HSE06 ΔSCF on r2SCAN+rVV10 geometries predicts that a Zr atom (bonded to 4 Cl, and to 2 F of the surface) of intact adsorbed ZrCl4 on F-terminated amorphous HfO₂ (6.7 F nm⁻²) (surface concentration Γ = 0.84 nm⁻²) (remark: its lab check passed, but had no case like this; one small patch, and a learned potential made the glass; the surface is metastable, as it has a lower form; its calibration, in a metal, may not carry over; a bond of the surface opens; less sure for a transition metal in a compound) has a Zr 3d5/2 binding energy (referenced to the vacuum level of the adsorbate-free surface, calibrated to one measured line) of 188.99 eV.
HSE06 ΔSCF on r2SCAN+rVV10 geometries gives a surface Zr atom (bonded to 6 O, and to O of the adsorbate; 1.1 Å below the adsorbate-free surface's top heavy atom) beside reacted SOCl2 (split into ClOS (on O and Zr) and Cl (on Zr)) on clean (1̄11)-oriented monoclinic ZrO₂ surface (surface concentration Γ = 0.75 nm⁻²) (remark: its lab check passed, but had no case like this; its calibration, in a metal, may not carry over; other products may be lower; less sure for a transition metal in a compound) a Zr 3d5/2 binding energy (referenced to the vacuum level of the adsorbate-free surface, calibrated to one measured line) of 186.99 eV.